Task: estimate the HSE06 hybrid DFT result for the point defect Bi_In in zinc-blende InP in F-43m (total magnetization (μB): 1 for q = +1, 0 for q = 0).
Answer: ΔQ (+1/0) 1.46 amu^½ Å and peak atomic displacement for the +1/0 charge-state pair 0.06 angstrom

Q: What does r²SCAN+rVV10 give for a C atom (bonded to 2 H, C and Zn, and to Hf of the surface) of intact adsorbed ZnEt2 on bare monoclinic-phase HfO2 (001) substrate (surface coverage 0.95 nm⁻²) (remark: the surface is metastable, as it has a lower form)?
A: The minimum C–H bond length is 1.09 angstrom, the max. C-H bond distance is 1.10 angstrom, the C-C bond distance is 1.54 angstrom, the C–Zn bond length is 2.14 angstrom, the C–Hf bond length to the surface is 2.45 angstrom and the vertical offset Δz from the highest non-H atom of the pre-adsorption surface is 1.4 angstrom.

Task: estimate the r²SCAN on HSE06 geometries result for the (B_Al–B_Al) defect complex in wurtzite AlN in P63mc (charge +1, spin 1/2, about C1 symmetry, nucleus: N with 1 B at 1.66 Å and 3 Al at 1.93 to 1.95 Å, 2.49 Å from the atom with the most spin) (remark: in a test radical the isotropic part was over 25% off the all-electron value).
Answer: isotropic ¹⁴N hfcc 17.6 MHz and ¹⁴N dipolar HFCC A_dip (A∥ = A_iso + 2A_dip) 5.03 MHz

Task: estimate the PBEsol on HSE06 geometries result for the (Pt_Si–Sb_Si) defect complex in diamond cubic Si (charge 0, spin 1/2, about Cs symmetry, nucleus: Sb with 3 Si at 2.52 to 2.53 Å and 1 Pt at 2.55 Å, part of the defect, 2.55 Å from the atom with the most spin) (remark: the isotropic part lacks core polarization; in a test radical the isotropic part was over 25% off the all-electron value).
Answer: isotropic part of the ¹²¹Sb hyperfine tensor -25.6 MHz and ¹²¹Sb dipolar hyperfine coupling T (A∥ = a_iso + 2T) -2.49 MHz